First-principles data

single Ru atom on freestanding monolayer 1H-WSe₂ with a V_W defect, where the adatom comes to rest after approaching the upper face by r²SCAN+rVV10 → Bader charge on the Ru atom 0.31 e, Hirshfeld spin population of Ru, N↑ − N↓ 0.08 μ_B, net spin magnetization 2 μ_B, minimum Ru–Se distance 2.28 Å
clean RuAl(110), surface Ru atom (bonded to 6 Al and 4 Ru, and to Cl and Mo of the adsorbate; 0.1 Å above the adsorbate-free surface's top heavy atom) beside reacted MoCl5 (split into Cl4Mo (on Al and Ru) and Cl (on Al and Ru)), at a coverage of 1.00/nm² by r²SCAN on r²SCAN+rVV10 geometries (remark: other products may be lower) → ground-state QTAIM charge of Ru -1.57 e, q_Bader(Ru) with the core hole (hole charge included) -1.43 e
single interstitial Ru atom in a-Hf₂Si₂O₅N₂, q = +1 e, averaged over the simulation cells by r²SCAN (remark: a learned potential made the glass) → Ru Bader charge, initial configuration of migration 0.64 e, total spin moment at the initial state (IS) of the hop 1 μ_B, shortest interatomic distance to Ru in the initial state of migration 2.08 Å, deformation energy of the glass, initial site of the hop 1.58 eV
Ru(0001)-(2×2) with 0.25 ML of O in hcp sites, surface Ru atom (bonded to H and 9 Ru, and to Si of the adsorbate; 1.1 Å below the adsorbate-free surface's top heavy atom) beside reacted SiH3(NiPr2) (split into C6H14NSi (on O and Ru) and 3 × H (on Ru)), at a coverage of 0.99/nm² by r²SCAN on r²SCAN+rVV10 geometries (remark: other products may be lower) → ground-state QTAIM charge of Ru -0.14 e, q_Bader(Ru) with the core hole (hole charge included) -0.44 e
WC (tungsten carbide) in P6̄m2, no. 187, Ru diffusing by the vacancy mechanism, substituting for C, as a complex with a vacant C site by r²SCAN → QTAIM charge of Ru in the ground-state configuration -0.47 e, magnetic moment of Ru in the lowest-energy state 0.0 μ_B, relaxation volume in the lowest-energy state 11.3 Å3, closest Ru-W contact in the lowest-energy structure 2.36 Å, closest Ru-C contact in the lowest-energy structure 2.39 Å
one Ru atom on free-standing pristine monolayer 1H-MoTe2, where it lands by r²SCAN+rVV10 → Bader charge on the Ru atom -0.09 e, Hirshfeld spin population of Ru, N↑ − N↓ 1.34 μ_B, net spin magnetization 2 μ_B, minimum Ru–Te distance 2.50 Å, minimum Ru–Mo distance 2.84 Å
Ta₂N (tantalum nitride) in P3̄1m, no. 162, Ru interstitial migration by r²SCAN → QTAIM charge of Ru in the ground-state configuration -1.21 e, magnetic moment of Ru in the lowest-energy state 0.0 μ_B, relaxation volume in the lowest-energy state 16.6 Å3, closest Ru-Ta contact in the lowest-energy structure 2.39 Å, closest Ru-N contact in the lowest-energy structure 2.57 Å
an extra Ru atom in borosilicate glass with four B to 15 Si, charge +1, mean over cells' lowest sites by r²SCAN (remark: the glass is a bond-switching model) → Bader charge on the Ru atom 0.80 e, net spin magnetization 3 μ_B